Simulation summary

formula  symmetry  system  functional  result
Ta$_6$FeBi$_2$ intermetallic  P$\bar{6}$2m  -  r2SCAN+rVV10  V/N 18.7 A^3/atom
SbBSe  R$\bar{3}$m  +4.5% equibiaxial strain in (0001)  r2SCAN+rVV10  strain component in the direction normal to (0001) -2.025 %
1T-chromium ditelluride  -  in the NbTe$_2$ lattice  TPSS  density of states within about 0.2 eV of the Fermi energy 0.518 states/eV per atom; mean Fermi speed 4.501 10⁵ m/s; spin polarisation near the Fermi level 49.03 %; maximum site-projected spin moment 2.810 Bohr magnetons
Pt$_3$TeS$_3$Se$_2$  P3m1  -1% equibiaxial strain in (0001)  rev-vdW-DF2  density of states within about 0.2 eV of the Fermi energy 0.259 states/eV per atom; elastic strain energy 2.009 meV per atom; ⟨σ$_∥$⟩ (tension positive) -1.720 GPa
indium gallium aluminum oxide In$_2$GaAlO$_4$  I$\bar{4}$  -  r²SCAN  formation energy -1.86 eV per atom
copper zinc arsenide CuZnAs  P6$_3$mc  under biaxial strain of -4.5% in the (11$\bar{2}$0) plane, other dimensions fixed  LDA  density of states within about 0.2 eV of the Fermi energy 0.060 states/eV per atom
Ru2NiCuAl2  P4mm  at 20 GPa  PET-OMAD-S (machine-learned potential)  V/N 11.5 A^3/atom
GeCO4  I-4  -  vdW-DF2  lowest zone-center optical phonon frequency (negative if imaginary) 192.5 cm⁻¹
Hf$_4$Zn$_2$In$_5$ intermetallic  P2/m  -  HSE06  V/N 20.6 A^3/atom
MnTiCl6  R-3  -  HSE06  maximum site-projected spin moment 4.552 Bohr magnetons
NbCo$_3$NiAg intermetallic  Cc  -  r²SCAN  theoretical bandgap energy 0.00 eV
K$_2$LiAg$_3$V$_2$O$_8$  P$\bar{4}$  under biaxial strain of +2% in the (001) plane, other dimensions fixed  PBEsol  effective mass of electrons 0.89 m_0